Calculations on the reaction Sc* + 3 F* + CH3SH(g) → Sc vacancy + ScF2(SCH3)(g) + HF(g) at a top Sc atom (originally bonded to 5 F) on ScF3(100) at its fivefold site (simulation cell with a 1.62 nm² cross-section parallel to the surface) with RPBE//r2SCAN+rVV10 (remark: r2SCAN+rVV10 missed its lab check on which materials etch; includes a rearrangement of the surface; the vacancy's form may be peculiar to r2SCAN+rVV10) yield an overall reaction energy per atom removed of 5.56 eV.

With ωB97M-V//r2SCAN+rVV10, we obtain for the etch reaction CuBr(s) + 2 pyridine(g) → CuBr(py)2(g) (py = pyridine) of bulk CuBr (space group F-43m) (remark: only r2SCAN+rVV10 has a lab check's verdict) an overall reaction energy per atom removed of 0.15 eV.

Calculations on the etch reaction 1/2 Y2O3(s) + 3 HCl(g) + N2H4(g) → YCl3(N2H4)(g) + 1.5 H2O(g) of bulk Y2O3 (space group Ia-3) with RPBE//r2SCAN+rVV10 (remark: only r2SCAN+rVV10 has a lab check's verdict) yield an overall reaction energy per atom removed of -0.98 eV.

Calculations on the reaction Zr* + 4 F* + 2 NH3(g) → ZrF2(NH2)2(g) + 2 HF(g) at the added Zr atom (originally bonded to 6 F) on β-ZrF4(100) carrying one extra ZrF4 formula unit (simulation cell with a 1.54 nm² cross-section parallel to the surface) with r2SCAN+rVV10 (remark: this method missed its lab check on which materials etch) yield an overall reaction energy per atom removed of 4.59 eV.

With ωB97M-V//r2SCAN+rVV10, we obtain for the etch reaction AgCl(s) + TMEDA(g) → AgCl(TMEDA)(g) (TMEDA = tetramethylethylenediamine) of bulk solid AgCl (space group Fm-3m) (remark: only r2SCAN+rVV10 has a lab check's verdict) an overall reaction energy per atom removed of 0.80 eV.

With ωB97M-V//r2SCAN+rVV10, we obtain for the etch reaction GeO2(s) + 4 Hhfac(g) → Ge(hfac)4(g) + 2 H2O(g) of bulk solid GeO2 (space group P42/mnm) (remark: only r2SCAN+rVV10 has a lab check's verdict) an overall reaction energy per atom removed of 1.08 eV.

Calculations on the reaction Pb* + 2 F* + Ga(NMe2)3(g) → Pb vacancy + PbF(NMe2)(g) + GaF(NMe2)2(g) at a top Pb atom (originally bonded to 7 F) on PbF2(111) in the β phase (simulation cell with a 1.35 nm² cross-section parallel to the surface) with r2SCAN+rVV10 (remark: this method missed its lab check on which materials etch; may include a rearrangement of the surface; the vacancy's form may be peculiar to r2SCAN+rVV10) yield an overall reaction energy per atom removed of 2.80 eV.

With RPBE//r2SCAN+rVV10, we obtain for the etch reaction CaF2(s) + HI(g) → CaFI(g) + HF(g) of bulk solid CaF2 (space group Fm-3m) (remark: only r2SCAN+rVV10 has a lab check's verdict) an overall reaction energy per atom removed of 2.90 eV.

With ωB97M-V//r2SCAN+rVV10, we obtain for the reaction Si* + 4 Hhfac(g) → Si vacancy holding 4 H + Si(hfac)4(g) at a top Si atom (originally bonded to 4 O) on a-SiO2, 1.4 free OH per square nanometre (simulation cell with a 1.45 nm² cross-section parallel to the surface) (remark: r2SCAN+rVV10 missed its lab check on which materials etch; a state may be metastable; another Si also takes a fifth neighbour, which the equation doesn't show; one patch of a glass that a learned potential made; the site is in a strained three-membered ring; the surface is metastable, as it has a lower form) an overall reaction energy per atom removed of -1.66 eV.

With HSE06-D3(BJ)//r2SCAN+rVV10, we obtain for the reaction Hf* + 4 Cl* + 2 CF3COOH(g) → Hf vacancy + HfCl2(CF3COO)2(g) + 2 HCl(g) at a top Hf atom (originally bonded to 4 O and 3 Cl) on chlorinated m-HfO2(-111), Cl areal density 9.2 × 10¹⁴ cm⁻² (simulation cell with a 1.31 nm² cross-section parallel to the surface) (remark: r2SCAN+rVV10 missed its lab check on which materials etch; includes the strain of a crowded layer; may include a rearrangement of the surface) an overall reaction energy per atom removed of 2.13 eV.

With RPBE//r2SCAN+rVV10, we obtain for the etch reaction HfF4(s) + NH3(g) → HfF3(NH2)(g) + HF(g) of bulk HfF4 (space group C2/c) (remark: only r2SCAN+rVV10 has a lab check's verdict) an overall reaction energy per atom removed of 1.67 eV.

With ωB97M-V//r2SCAN+rVV10, we obtain for the etch reaction YF3(s) + 2 PMe3(g) → YF3(PMe3)2(g) of bulk solid YF3 (space group Pnma) (remark: only r2SCAN+rVV10 has a lab check's verdict) an overall reaction energy per atom removed of 2.81 eV.

Calculations on the etch reaction SnO2(s) + 4 CH3SH(g) → Sn(SCH3)4(g) + 2 H2O(g) of bulk solid SnO2 (space group P42/mnm) with RPBE//r2SCAN+rVV10 (remark: only r2SCAN+rVV10 has a lab check's verdict) yield an overall reaction energy per atom removed of -0.72 eV.

Calculations on the reaction Ga* + 3 F* + 2 N2H4(g) → Ga vacancy + GaF3(N2H4)2(g) at a top Ga atom (originally bonded to 5 F) on GaF3(01-12) at its fivefold site (simulation cell with a 2.01 nm² cross-section parallel to the surface) with RPBE//r2SCAN+rVV10 (remark: not checked against measurements) yield an overall reaction energy per atom removed of 0.36 eV.

With r2SCAN+rVV10, we obtain for the etch reaction SnF4(s) + 3 NH3(g) → SnF(NH2)3(g) + 3 HF(g) of bulk solid SnF4 (space group I4/mmm) an overall reaction energy per atom removed of 3.61 eV.

With ωB97M-V//r2SCAN+rVV10, we obtain for the etch reaction ZrO2(s) + 4 CH3OH(g) → Zr(OCH3)4(g) + 2 H2O(g) of bulk ZrO2 (space group P21/c) (remark: only r2SCAN+rVV10 has a lab check's verdict) an overall reaction energy per atom removed of 1.88 eV.

Calculations on the etch reaction HfF4(s) + 2 THF(g) → HfF4(THF)2(g) of bulk solid HfF4 (space group C2/c) with ωB97M-V//r2SCAN+rVV10 (remark: only r2SCAN+rVV10 has a lab check's verdict) yield an overall reaction energy per atom removed of 0.69 eV.

Calculations on the reaction Ga* + 3 F* + NH3(g) → Ga vacancy + GaF2(NH2)(g) + HF(g) at a top Ga atom (originally bonded to 3 F and 2 O) on fluorinated β-phase Ga2O3(010) with 11.6 F per square nanometre (simulation cell with a 1.37 nm² cross-section parallel to the surface) with RPBE//r2SCAN+rVV10 (remark: r2SCAN+rVV10 missed its lab check on which materials etch; the surface is metastable, as it has a lower form) yield an overall reaction energy per atom removed of 2.49 eV.

Calculations on the reaction W* + 4 CO(g) → W(CO)4(g) at the added W atom (originally bonded to 4 W) on W(110) with an adatom (1.77 nm² cell) with RPBE//r2SCAN+rVV10 (remark: not checked against measurements) yield an overall reaction energy per atom removed of -1.77 eV.

Calculations on the reaction Cd* + 2 F* + Ga(NMe2)3(g) → Cd vacancy + CdF(NMe2)(g) + GaF(NMe2)2(g) at a top Cd atom (originally bonded to 7 F) on CdF2(111) (1.50 nm² cell) with rev-vdW-DF2//r2SCAN+rVV10 (remark: r2SCAN+rVV10 missed its lab check on which materials etch) yield an overall reaction energy per atom removed of 3.60 eV.

With rev-vdW-DF2//r2SCAN+rVV10, we obtain for the reaction Al* + 3 F* + 3 SiI4(g) → Al vacancy + AlI3(g) + 3 SiFI3(g) at a top Al atom (originally bonded to 5 F) on α-AlF3(11-20) (simulation cell with a 1.39 nm² cross-section parallel to the surface) (remark: r2SCAN+rVV10 missed its lab check on which materials etch) an overall reaction energy per atom removed of 3.03 eV.

Calculations on the etch reaction InF3(s) + DME(g) → InF3(DME)(g) (DME = 1,2-dimethoxyethane) of bulk solid InF3 (space group R-3c) with HSE06-D3(BJ)//r2SCAN+rVV10 (remark: only r2SCAN+rVV10 has a lab check's verdict) yield an overall reaction energy per atom removed of 1.77 eV.

With r2SCAN+rVV10, we obtain for the reaction Ti* + 4 F* + SiI4(g) → Ti vacancy + TiF3I(g) + SiFI3(g) at a top Ti atom (originally bonded to 4 O and 2 F) on fluorinated anatase TiO2(101), with 10.3 F per nm² (1.16 nm² cell) (remark: this method missed its lab check on which materials etch) an overall reaction energy per atom removed of 3.34 eV.

With ωB97M-V//r2SCAN+rVV10, we obtain for the etch reaction BaF2(s) + 2 HCl(g) → BaCl2(g) + 2 HF(g) of bulk solid BaF2 (space group Fm-3m) (remark: only r2SCAN+rVV10 has a lab check's verdict) an overall reaction energy per atom removed of 3.60 eV.